Computed values

BaBePH (P3m1), (11-20) surface, 17.9 Å film
functional: r²SCAN+D4
computed bandgap: 1.7 eV

SrGe2Br6 (C2/m, no. 12)
functional: DFT (LDA)
computed bandgap: 2.3 eV

Sn3Te2S2 (C2/m, no. 12)
functional: vdW-DF3-opt1
computed bandgap: 0.0 eV

Ti2N (P-31m), (10-10) surface, 11.8 Å film
functional: HISS
computed bandgap: 0.0 eV

HgHI (P1, no. 1)
functional: PBEsol+D3(BJ)
computed bandgap: 1.6 eV

CuIn2AsTe2 (F222, no. 22)
functional: M06-2X
computed bandgap: 3.1 eV

ULa2O6 (P-3m1), (11-20) surface, 3.9 Å film
functional: HISS+SOC
computed bandgap: 4.3 eV

antimony(III) sulfide (Sb2S3) (P-1, no. 2), two-dimensional crystal, thickness 1 layer
functional: DFT (LDA)
computed bandgap: 2.1 eV
experimental value: bulk Sb2S3 (Pnma): band gap 1.7 eV (0 K)